DFT results

| Formula | System | Functional | Remark | Bader partial charge on the copper atom [e] | Combined Bader charge of the ligands [e] | Outward displacement of the Cu atom [Å] | Shortest bond length between the Cu atom and the surface [Å] | Remaining surface coordination of the Cu atom, ligands excluded |
|---|---|---|---|---|---|---|---|---|
| CuCl(110) | top Cu atom (originally bonded to 3 Cl) carrying 1 py (py = pyridine), 1.60 nm² cell | r2SCAN+rVV10 | the whole slab distorted, so it may not be the real surface | 0.63 | 0.08 | 0.40 | 2.32 | 3 |
| bare Cu2O(111) | top Cu atom (originally bonded to 1 O) carrying 1 CF3COO (the surface has 1 H on its O atoms), 1.24 nm² cell | r2SCAN+rVV10 | - | 0.60 | -0.73 | 0.43 | 1.85 | 1 |